r²SCAN run on V₃SnC (space group Cmcm) finished: single-crystal elastic constant C11 = 270 GPa, single-crystal elastic constant C12 = 73.2 GPa, single-crystal elastic constant C13 = 76.9 GPa, single-crystal elastic constant C22 = 181 GPa, single-crystal elastic constant C23 = 104 GPa, single-crystal elastic constant C33 = 307 GPa
r²SCAN run on SrSi₂O₅ (space group Cmce) finished: single-crystal elastic constant C44 = 45.6 GPa, single-crystal elastic constant C55 = 50.7 GPa, single-crystal elastic constant C66 = 99.9 GPa
r²SCAN run on LaGa6Al (space group P4/mmm) finished: single-crystal elastic constant C11 = 91.6 GPa, single-crystal elastic constant C12 = 76.2 GPa, single-crystal elastic constant C13 = 37.9 GPa, single-crystal elastic constant C33 = 155 GPa, single-crystal elastic constant C44 = 51.7 GPa, single-crystal elastic constant C66 = 3.2 GPa
r²SCAN run on cubic double perovskite Ba₂ScTaO₆ finished: single-crystal elastic constant C11 = 302 GPa, single-crystal elastic constant C12 = 93.7 GPa, single-crystal elastic constant C44 = 102 GPa
r2SCAN+rVV10 run on (H₃O)₂ZrF₆ (space group C2/c) finished: single-crystal elastic constant C11 = 50.3 GPa, single-crystal elastic constant C12 = 26.0 GPa, single-crystal elastic constant C13 = 31.0 GPa, single-crystal elastic constant C22 = 76.0 GPa, single-crystal elastic constant C23 = 29.4 GPa, single-crystal elastic constant C33 = 98.8 GPa
r²SCAN run on Ba5Ru2O10 (space group C2221) finished: single-crystal elastic constant C44 = 33.8 GPa, single-crystal elastic constant C55 = 38.2 GPa, single-crystal elastic constant C66 = 32.4 GPa
r²SCAN run on CoRh₅Ir₂ (space group I4/mmm) finished: single-crystal elastic constant C11 = 458 GPa, single-crystal elastic constant C12 = 199 GPa, single-crystal elastic constant C13 = 205 GPa, single-crystal elastic constant C33 = 443 GPa, single-crystal elastic constant C44 = 204 GPa, single-crystal elastic constant C66 = 203 GPa
r2SCAN+rVV10 run on BeBr₂ (space group Ibam) finished: single-crystal elastic constant C11 = 14.2 GPa, single-crystal elastic constant C12 = 8.5 GPa, single-crystal elastic constant C13 = 3.0 GPa, single-crystal elastic constant C22 = 15.5 GPa, single-crystal elastic constant C23 = 6.5 GPa, single-crystal elastic constant C33 = 55.0 GPa
r²SCAN run on Zn₃Ga₂Se₆ (space group R3) finished: single-crystal elastic constant C15 = 0.0 GPa
r2SCAN+rVV10 run on C6H7BrO4 (space group P-1) finished: single-crystal elastic constant C11 = 20.1 GPa, single-crystal elastic constant C12 = 5.2 GPa, single-crystal elastic constant C13 = 6.5 GPa, single-crystal elastic constant C22 = 18.6 GPa, single-crystal elastic constant C23 = 8.2 GPa, single-crystal elastic constant C33 = 24.7 GPa
r²SCAN run on La8RhIrPt2 (space group P2/m) finished: single-crystal elastic constant C44 = 5.9 GPa, single-crystal elastic constant C55 = 16.0 GPa, single-crystal elastic constant C66 = 23.4 GPa, single-crystal elastic constant C15 = -4.2 GPa, single-crystal elastic constant C25 = -0.8 GPa, single-crystal elastic constant C35 = 1.3 GPa
r2SCAN+U run on Ba₂MnO₄ (space group Pnma) finished: single-crystal elastic constant C11 = 157 GPa, single-crystal elastic constant C12 = 45.7 GPa, single-crystal elastic constant C13 = 57.1 GPa, single-crystal elastic constant C22 = 122 GPa, single-crystal elastic constant C23 = 49.3 GPa, single-crystal elastic constant C33 = 80.5 GPa